First-principles data

formula	symmetry	theory	remark	result
CsCeI4	C2/c	r²SCAN+U	-	minimum Ce–I interatomic distance 3.27 Å; minimum Cs–I interatomic distance 3.88 Å
GePt5Sb	P4/mmm	r2SCAN	-	interband ε2 at 0.5 eV 28; interband ε2 at 0.75 eV 24; interband ε2 at 1 eV 25; interband ε2 at 1.25 eV 26; interband ε2 at 1.5 eV 36; interband ε2 at 2 eV 33
Zr-Cu-Zn compound ZrCu2Zn	P63/mmc	r2SCAN	-	interband ε2 at 3 eV 15; interband ε2 at 5 eV 9.9
Li3SmDy2Se6 (lithium samarium dysprosium selenide)	C2/m	r²SCAN shifted to the HSE06 gap	4f levels left out	computed blueshift of the absorption onset from the bandgap 1.12 eV; direct absorption edge (α = 10 μm⁻¹) 3.47 eV; linear absorption coefficient (direct transitions, 589 nm) 0.00 per μm; photovoltaic efficiency limit of a 0.5 μm film from direct optical transitions 1.2 %